Calculated properties

compound  symmetry  method  result  lab value
hexagonal OsSb  P6_3/mmc  r²SCAN  density 13.09 g/cm³; energy above competing phases 354 meV/atom; cohesive energy 5.02 eV/atom; states at Fermi level 0.50 per eV per atom  -
SrY15Pt16P16  Fmm2  r²SCAN  density 9.08 g/cm³; energy above competing phases 8 meV/atom; cohesive energy 5.84 eV/atom; states at Fermi level 0.38 per eV per atom  -
orthorhombic CCsNS  Pnma  r²SCAN  density 2.97 g/cm³; energy above competing phases 7 meV/atom; cohesive energy 4.57 eV/atom  density = 2.98 g/cm³ (orthorhombic)
cubic Mn7NaO12  Im-3  r²SCAN  density 5.13 g/cm³; energy above competing phases 8 meV/atom; cohesive energy 4.96 eV/atom; states at Fermi level 0.20 per eV per atom  -
orthorhombic Cd2OS  Pna2_1  r2SCAN+rVV10  density 5.67 g/cm³; energy above competing phases 69 meV/atom; cohesive energy 3.13 eV/atom  -
monoclinic BiGeRbS4  P2_1/c  r²SCAN  density 4.16 g/cm³; energy above competing phases -15 meV/atom; cohesive energy 3.42 eV/atom  BiGeRbS4 (monoclinic): density = 4.287 g/cm³ (153 K, calculated from X-ray cell)
cubic As7BiIn8  F-43m  r2SCAN+rVV10  density 5.86 g/cm³; energy above competing phases 24 meV/atom; cohesive energy 3.12 eV/atom; states at Fermi level 0.00 per eV per atom  -
monoclinic LaO4Ta  -  r²SCAN  density 7.78 g/cm³; energy above competing phases -54 meV/atom; cohesive energy 7.40 eV/atom  -